Formula, Theory, Remark, "Relative energy of substitutional Ga, referenced to the most stable Ga state there [eV]", "Energy of substitutional Ga paired with an Au-site vacancy, relative to the lowest-energy Ga state there [eV]"
transgranular (lattice) diffusion of Ga in fcc Au, RPBE, the same calculation in r2SCAN missed its lab check, 0.00, 0.24